- AlCaLiMg2N4Sr [#12]: r²SCAN density 3.45 g/cm³, energy above competing phases 53 meV/atom, cohesive energy 4.17 eV/atom
- hcp zinc: r2SCAN+rVV10 bulk modulus 88 GPa; vs experiment: bulk modulus 59.8 GPa (hcp, isothermal)
- Ba3O4 [#63]: HSE calculated band gap 3.16 eV
- K8Na3GaAl4F24 [Pm-3m]: r²SCAN density 3.05 g/cm³, energy above competing phases 42 meV/atom, cohesive energy 4.58 eV/atom
- cadmium iridium sulfide CdIr2S4 [#227]: r²SCAN net magnetic moment 0.00 μB/atom
- lanthanum titanium nitride LaTiN2 [#129]: r²SCAN formation energy -1.69 eV/atom
- actinium antimonide AcSb2 [#129], non-spin-polarized: r²SCAN calculated band gap 0.00 eV
- C18GeSi17 [#6], (010) surface plane, against: Si: r2SCAN+rVV10 semilocal ionisation energy 5.94 eV, semilocal electron affinity 3.47 eV
- MoGeSi [P4/nmm]: r²SCAN volume 15.2 Å³/atom
- CsSc12In11Ta4Se36 [P-1]: r2SCAN+rVV10 net magnetic moment 0.00 μB/atom
- Zr2VAl3 intermetallic [#63], (111) surface plane: r²SCAN surface energy 2.00 J/m2
- calcium nickel vanadium oxide CaNiVO5 [#15]: r2SCAN+U formation energy -2.26 eV/atom